Calculations on the tetragonal Ta5Nb4Pt(1 0 1) surface (No. 123) (t_film = 9.6 Å) with r2SCAN yield an E_surf of 2.69 J m-2.
Calculations on the (110) surface of Ti5Mn4Co (P4/mmm) (6.2 Å film) with r2SCAN (remark: doubtful) yield an E_surf of 2.06 J m-2.
With r2SCAN, we obtain for the rhombohedral CsAcS2(11-20) surface (No. 166) (t_film = 4.4 Å) an E_vac − E_CBM of 1.48 eV.
With GAM, we obtain for a neutral S interstitial (S_i) in monoclinic BaMgSiS4 (No. 11) (28-site supercell, all Δμ = 0 relative to the elemental phases) a defect formation energy of 0.34 eV.
Calculations on the orthorhombic SrZnOTe(1 0 0) surface (No. 36) (t_film = 10.6 Å) with HISS yield an IP of 5.51 eV.
Calculations on Cu substituting for Rh in Mg3Rh3In (R-3m) (1 in 12) with HSE06 yield a density of electronic states g(E) within roughly 0.4 eV on either side of the Fermi level of 0.201 states/eV per atom.
Calculations on a neutral Sn-on-Sb antisite defect (Sn_Sb) in trigonal AuSnSb (No. 156) (simulation box of 27 atoms) with r2SCAN+SOC (remark: doubtful) yield a density of electronic states g(E) within roughly 0.4 eV on either side of the Fermi level of 0.490 states/eV per atom.
Calculations on Cl incorporated on the F sublattice (Cl_F) (site 2 of 6) in triclinic Ag3SbF12 (No. 2) (site fraction 1/24) with HSE06 yield a calculated width of the largest electronic gap close to EF of 2.095 eV and a calculated energy of the lowest unoccupied state relative to the highest occupied state of 0.214 eV.
With r2SCAN+SOC, we obtain for the (100) surface of HfZrTi2As2 (I4mm) (5.6 Å film) a work function Φ of 3.77 eV.
Calculations on a neutral Te-on-Se antisite defect (Te_Se) (site 4 of 9) in trigonal HfPt4Se9Te (No. 156) (45-site supercell, all Δμ = 0 relative to the elemental phases) with PET-MAD-S 1.6 (machine-learned potential) (remark: doubtful: it includes the strain energy of another functional's geometry) yield a defect formation energy of 0.19 eV.
Calculations on tetragonal NiCu2Al (No. 139) with LDA (remark: doubtful: it includes the strain energy of another functional's geometry) yield a formation energy of -0.29 eV atom⁻¹.
With r2SCAN+D3(BJ)-ATM, we obtain for a neutral H interstitial in MgZn2WO6 (R3) (40-atom cell) a total spin moment per cell of 1 μB and a highest spin moment of any atom of 0.423 μB.
With r2SCAN, we obtain for the hexagonal Ti3Ir2NiGa3(10-10) surface (No. 189) (t_film = 12.3 Å) an E_surf of 2.51 J m-2.
With PBEsol, we obtain for HfTa5W6 (Immm) a formation energy of -0.05 eV atom⁻¹.
Calculations on Ga2Al2BP5 (Cm) with r2SCAN yield a volume per atom of 18.4 A^3/atom.
With rVV10, we obtain for rhombohedral CoO8Cl2 (No. 148) a B0 of 23 GPa.